{"compound": "Sc2MgNbC", "space_group": "P4/mmm", "method": "DFT (r2SCAN)", "ratio of absorption cross-section to particle volume for a small sphere suspended in water at wavelengths of 400 to 700 nm [μm²/μm³]": 17, "ratio of absorption cross-section to particle volume for a small sphere suspended in water at wavelengths of 700 to 1350 nm [μm²/μm³]": 7.2}
{"compound": "YNiIrGe2", "space_group": "P4/nmm", "method": "DFT (r2SCAN)", "ratio of absorption cross-section to particle volume for a small sphere suspended in water at wavelengths of 400 to 700 nm [μm²/μm³]": 16, "ratio of absorption cross-section to particle volume for a small sphere suspended in water at wavelengths of 700 to 1350 nm [μm²/μm³]": 7.2}
{"compound": "NiCo₂Ge", "space_group": "P4/mmm, tetragonal", "method": "DFT (r2SCAN)", "ratio of absorption cross-section to particle volume for a small sphere suspended in water at wavelengths of 400 to 700 nm [μm²/μm³]": 12, "ratio of absorption cross-section to particle volume for a small sphere suspended in water at wavelengths of 700 to 1350 nm [μm²/μm³]": 3.1}
{"compound": "Al₁₁PdSr", "space_group": "C2/m, monoclinic", "method": "DFT (r2SCAN)", "ratio of absorption cross-section to particle volume for a small sphere suspended in water at wavelengths of 400 to 700 nm [μm²/μm³]": 7.0, "ratio of absorption cross-section to particle volume for a small sphere suspended in water at wavelengths of 700 to 1350 nm [μm²/μm³]": 1.9}
{"compound": "Ir₇Er₄Ge₆", "space_group": "Im3̄m, cubic", "method": "DFT (r2SCAN)", "ratio of absorption cross-section to particle volume for a small sphere suspended in water at wavelengths of 400 to 700 nm [μm²/μm³]": 7.8, "ratio of absorption cross-section to particle volume for a small sphere suspended in water at wavelengths of 700 to 1350 nm [μm²/μm³]": 3.0}
{"compound": "Sn₄AgIr₃La₂", "space_group": "P4̄m2, tetragonal", "method": "DFT (r2SCAN)", "ratio of absorption cross-section to particle volume for a small sphere suspended in water at wavelengths of 400 to 700 nm [μm²/μm³]": 22, "ratio of absorption cross-section to particle volume for a small sphere suspended in water at wavelengths of 700 to 1350 nm [μm²/μm³]": 7.2}
{"compound": "Hf₆CO", "space_group": "P3̄1c, trigonal", "method": "DFT (r2SCAN)", "ratio of absorption cross-section to particle volume for a small sphere suspended in water at wavelengths of 400 to 700 nm [μm²/μm³]": 16, "ratio of absorption cross-section to particle volume for a small sphere suspended in water at wavelengths of 700 to 1350 nm [μm²/μm³]": 5.5}
{"compound": "Ti₃Hf₂Si₄", "space_group": "P2₁/c, monoclinic", "method": "DFT (r2SCAN)", "ratio of absorption cross-section to particle volume for a small sphere suspended in water at wavelengths of 400 to 700 nm [μm²/μm³]": 14, "ratio of absorption cross-section to particle volume for a small sphere suspended in water at wavelengths of 700 to 1350 nm [μm²/μm³]": 5.9}
{"compound": "Ba₂Se", "space_group": "P3̄m1, trigonal", "method": "r2SCAN+rVV10", "ratio of absorption cross-section to particle volume for a small sphere suspended in water at wavelengths of 400 to 700 nm [μm²/μm³]": 10, "ratio of absorption cross-section to particle volume for a small sphere suspended in water at wavelengths of 700 to 1350 nm [μm²/μm³]": 15}
{"compound": "In₅Y₂Ge", "space_group": "Pmmm, orthorhombic", "method": "DFT (r2SCAN)", "ratio of absorption cross-section to particle volume for a small sphere suspended in water at wavelengths of 400 to 700 nm [μm²/μm³]": 12, "ratio of absorption cross-section to particle volume for a small sphere suspended in water at wavelengths of 700 to 1350 nm [μm²/μm³]": 3.4}
{"compound": "Ga₂NiMgBa", "space_group": "P4/mmm, tetragonal", "method": "DFT (r2SCAN)", "ratio of absorption cross-section to particle volume for a small sphere suspended in water at wavelengths of 400 to 700 nm [μm²/μm³]": 14, "ratio of absorption cross-section to particle volume for a small sphere suspended in water at wavelengths of 700 to 1350 nm [μm²/μm³]": 4.6}
{"compound": "Cu2PdGe", "space_group": "I-4m2", "method": "DFT (r2SCAN)", "ratio of absorption cross-section to particle volume for a small sphere suspended in water at wavelengths of 400 to 700 nm [μm²/μm³]": 21, "ratio of absorption cross-section to particle volume for a small sphere suspended in water at wavelengths of 700 to 1350 nm [μm²/μm³]": 5.0}
{"compound": "Zn₂AuPt₂", "space_group": "P4/mbm, tetragonal", "method": "DFT (r2SCAN)", "ratio of absorption cross-section to particle volume for a small sphere suspended in water at wavelengths of 400 to 700 nm [μm²/μm³]": 21, "ratio of absorption cross-section to particle volume for a small sphere suspended in water at wavelengths of 700 to 1350 nm [μm²/μm³]": 4.6}
{"compound": "Ni₂La₂GeP", "space_group": "P6̄m2, hexagonal", "method": "DFT (r2SCAN)", "ratio of absorption cross-section to particle volume for a small sphere suspended in water at wavelengths of 400 to 700 nm [μm²/μm³]": 20, "ratio of absorption cross-section to particle volume for a small sphere suspended in water at wavelengths of 700 to 1350 nm [μm²/μm³]": 8.2}
{"compound": "Cr4RhPd", "space_group": "F-43m", "method": "DFT (r2SCAN)", "ratio of absorption cross-section to particle volume for a small sphere suspended in water at wavelengths of 400 to 700 nm [μm²/μm³]": 11, "ratio of absorption cross-section to particle volume for a small sphere suspended in water at wavelengths of 700 to 1350 nm [μm²/μm³]": 3.9}
{"compound": "TiFe₂Sr₃O₉", "space_group": "P4/mmm, tetragonal", "method": "r2SCAN+U", "ratio of absorption cross-section to particle volume for a small sphere suspended in water at wavelengths of 400 to 700 nm [μm²/μm³]": 12, "ratio of absorption cross-section to particle volume for a small sphere suspended in water at wavelengths of 700 to 1350 nm [μm²/μm³]": 12}
{"compound": "CrH2", "space_group": "I4/mmm", "method": "DFT (r2SCAN)", "ratio of absorption cross-section to particle volume for a small sphere suspended in water at wavelengths of 400 to 700 nm [μm²/μm³]": 18, "ratio of absorption cross-section to particle volume for a small sphere suspended in water at wavelengths of 700 to 1350 nm [μm²/μm³]": 5.5}
{"compound": "AuY₃Ge₃", "space_group": "C2/m, monoclinic", "method": "DFT (r2SCAN)", "ratio of absorption cross-section to particle volume for a small sphere suspended in water at wavelengths of 400 to 700 nm [μm²/μm³]": 13, "ratio of absorption cross-section to particle volume for a small sphere suspended in water at wavelengths of 700 to 1350 nm [μm²/μm³]": 6.6}
{"compound": "Zn₆Ti", "space_group": "R3̄m, rhombohedral", "method": "DFT (r2SCAN)", "ratio of absorption cross-section to particle volume for a small sphere suspended in water at wavelengths of 400 to 700 nm [μm²/μm³]": 11, "ratio of absorption cross-section to particle volume for a small sphere suspended in water at wavelengths of 700 to 1350 nm [μm²/μm³]": 6.3}
{"compound": "In₂AuCu", "space_group": "Amm2, orthorhombic", "method": "DFT (r2SCAN)", "ratio of absorption cross-section to particle volume for a small sphere suspended in water at wavelengths of 400 to 700 nm [μm²/μm³]": 11, "ratio of absorption cross-section to particle volume for a small sphere suspended in water at wavelengths of 700 to 1350 nm [μm²/μm³]": 2.2}
{"compound": "Ni₆Nb₅Ta₂", "space_group": "R3̄m, rhombohedral", "method": "DFT (r2SCAN)", "ratio of absorption cross-section to particle volume for a small sphere suspended in water at wavelengths of 400 to 700 nm [μm²/μm³]": 11, "ratio of absorption cross-section to particle volume for a small sphere suspended in water at wavelengths of 700 to 1350 nm [μm²/μm³]": 3.6}
{"compound": "Pt₃Rh₂Nb₃", "space_group": "Pmmm, orthorhombic", "method": "DFT (r2SCAN)", "ratio of absorption cross-section to particle volume for a small sphere suspended in water at wavelengths of 400 to 700 nm [μm²/μm³]": 8.6, "ratio of absorption cross-section to particle volume for a small sphere suspended in water at wavelengths of 700 to 1350 nm [μm²/μm³]": 2.8}
{"compound": "Zn₅LaCa₄", "space_group": "P4/mmm, tetragonal", "method": "DFT (r2SCAN)", "ratio of absorption cross-section to particle volume for a small sphere suspended in water at wavelengths of 400 to 700 nm [μm²/μm³]": 30, "ratio of absorption cross-section to particle volume for a small sphere suspended in water at wavelengths of 700 to 1350 nm [μm²/μm³]": 6.1}
{"compound": "m-Ni₄B₃", "method": "DFT (r2SCAN)", "ratio of absorption cross-section to particle volume for a small sphere suspended in water at wavelengths of 400 to 700 nm [μm²/μm³]": 16, "ratio of absorption cross-section to particle volume for a small sphere suspended in water at wavelengths of 700 to 1350 nm [μm²/μm³]": 5.5}